First-principles data

* tetragonal Hf₃Ge (100) contact to orthorhombic Rh₂O₃ (100): r2SCAN+rVV10 with HSE06 band edges (remark: this method failed a lab check: a barrier's change between two metals on one substrate) electron Schottky barrier 1.10 eV, hole Schottky barrier 1.46 eV
* Zn/GaP (110): r2SCAN interfacial energy σ 0.77 J/m2
* Sc₂O₃ (110) covered by Cd (0001): r2SCAN+rVV10 interfacial separation 2.49 Å
* film of cubic TmMg (100) on tetragonal Nd₂O₂Te (102): r2SCAN+rVV10 minimum distance across the interface d_min 2.12 Å, potential step due to the interface dipole 1.30 eV
* Al-terminated Nb₂AlC (0001) covered by Sb (0001): r2SCAN+rVV10 interfacial separation 2.44 Å
* 4H-SiC covered by a-B₀.₅Ti₀.₅O₁.₀₇N₀.₄₆: r2SCAN (remark: a learned potential made the glass) density ρ of the insulating film 2.758 g/cm3, gate dielectric optical permittivity ε_opt 4.264
* vertical GeH/antimonene heterostructure of monolayers: r2SCAN+rVV10 with HSE06 band edges (remark: this method failed a lab check: barrier for holes) hole barrier from the bottom layer into the top layer 0.246 eV
* film of rhombohedral AlF₃ (0001) on rhombohedral ZnPdF₆ (0001): r2SCAN+rVV10 W_sep 1.85 J/m2, minimum distance across the interface d_min 1.85 Å, potential step due to the interface dipole 1.45 eV
* crystalline Ta₃TiN₄ deposited on a-ZrO₂, with 2 interfacial O atoms per nm²: r2SCAN (remark: a learned potential made the glass; this method failed its lab check) WF_eff 3.951 eV
* Re/InAs (110): r2SCAN interfacial energy σ 1.40 J/m2
* orthorhombic Ag₂GeS₃ (100)/cubic MgTe₂ (110) heterojunction: r2SCAN+rVV10 with HSE06 band edges hole barrier from the film into the substrate -0.75 eV, electron barrier from the substrate into the film -0.87 eV
* Sn in place of Ge or Si at the interface of Ti5Si3(0001) on Si0.5Ge0.5(111), 0.63×10¹⁴ per cm²: r2SCAN (remark: another sort of site lies lower; an idealized interface; this method failed its lab check) electron Schottky barrier height shift, doped minus undoped 0.00 eV
* P4/nmm SrTiN2(001) on F-43m ZnS(100): r2SCAN+rVV10 W_sep 1.35 J/m2, minimum distance across the interface d_min 1.95 Å, potential step due to the interface dipole -2.33 eV
* film of cubic HfO₂ (111) on tetragonal ZrO₂ (101): r2SCAN+rVV10 W_sep 3.02 J/m2, minimum distance across the interface d_min 2.07 Å, potential step due to the interface dipole 0.18 eV
* interstitial Cu at the sevenfold CoSi₂(001)/Si(001) interface, at a coverage of 1.69 × 10¹⁴ atoms cm⁻²: HSE06 (remark: another sort of site lies lower; the contact is strongly strained; a lone dopant may differ; an idealized interface; the same calculation in r2SCAN failed its lab check) E(interstitial in Si interior) − E(main interface site) 2.02 eV, E(interstitial at interface) − E(main interface site) 0.00 eV, energy on the Co site in the first atomic layer of CoSi₂ relative to the main interface site -0.26 eV, E_rel of an interstitial in the CoSi₂ interior vs. the main interface site 1.33 eV
* ZrGe2 on Ge(111): r2SCAN with HSE06 band edges electron Schottky barrier 0.48 eV, hole Schottky barrier 0.17 eV
* Sc3Si5 on Si(111), with segregated Se: r2SCAN with HSE06 band edges (remark: this method failed its lab check) electron Schottky barrier 0.22 eV, hole Schottky barrier 0.90 eV
* film of X₁-La₂SiO₅ (100) on tetragonal ZrO₂ (001): r2SCAN+rVV10 W_sep 1.29 J/m2, minimum distance across the interface d_min 2.11 Å, potential step due to the interface dipole -1.77 eV
* film of cubic ScAs (100) on hexagonal LaSeF (101̄0): r2SCAN+rVV10 (remark: this method failed a lab check: work of separation) W_sep 0.56 J/m2
* NiSi/AlN (0001̄): r2SCAN with HSE06 band edges (remark: this method failed its lab check) electron Schottky barrier 2.29 eV, hole Schottky barrier 3.32 eV
* substitutional Sn on the Ge/Si site at the NiSi₀.₅Ge₀.₅(101̄)/Si₀.₅Ge₀.₅(111) interface, at a coverage of 1.88 × 10¹⁴ atoms cm⁻²: r2SCAN (remark: an idealized interface; this method failed its lab check) segregation energy from bulk Si₀.₅Ge₀.₅ -0.46 eV, segregation energy from bulk NiSi₀.₅Ge₀.₅ -0.48 eV, partitioning energy (bulk NiSi₀.₅Ge₀.₅ minus bulk Si₀.₅Ge₀.₅) 0.02 eV, electron Schottky barrier height shift, doped minus undoped -0.05 eV
* Ta(110) on Ni2Si(100) (Co2Si structure): r2SCAN+rVV10 (remark: this method failed its lab check) W_sep 4.49 J/m2, W_ad (capped at 2γ_metal) 4.49 J/m2, equilibrium contact angle 55 °
* LaAlO₃ (112̄0) covered by V (110): r2SCAN+rVV10 (remark: this method failed a lab check: a work of adhesion's change between two substrates) W_sep 2.37 J/m2, W_ad (capped at 2γ_metal) 2.37 J/m2, equilibrium contact angle 101 °
* Ag(111) on Ta-ended Ta2N(10−11) (ε-Fe2N structure): r2SCAN+rVV10 W_sep 3.01 J/m2, W_ad (capped at 2γ_metal) 2.48 J/m2, equilibrium contact angle 0 °, interfacial separation 1.84 Å